Calculated properties

| compound | symmetry | case | method | remark | result |
|---|---|---|---|---|---|
| Ca2TiSnSi2O10 | P-1, no. 2 | lithium replacing calcium | r2SCAN with HSE06 band edges | - | N_unpaired (q = +1) 0.00; N_unpaired (q = 0) 1; N_unpaired (q = -1) 0.00 |
| clinopyroxene magnesium metagermanate | C2/c, no. 15 | vacancy on the magnesium sublattice, atomic position 4e: 0, 0.73, 0.25 | r2SCAN with HSE06 band edges | further charges may be stable | zero-phonon energy for electron capture at a centre of charge -1 2.39 eV; reorganization energy for electron capture by the q = -1 defect 1.12 eV; mean phonon energy of the q → q − 1 electron-capture transition with q = -1 69 meV; lower bound on the Huang–Rhys factor S for electron capture in charge state -1 16.1; classical activation energy for non-radiative electron capture by a centre of charge -1 0.36 eV; Eem (radiative e⁻ capture, initial charge -1) 1.27 eV |